Simulation summary

TiN/HfO2 (1.8 nm)/SiO2 (0.75 nm) with 1 Y in the cap plane
functional: LDA
threshold voltage: -0.266 V
channel sheet carrier density: 15.1 10¹²/cm²
effective work function: 3.94 eV
W_sep: 5.34 J m-2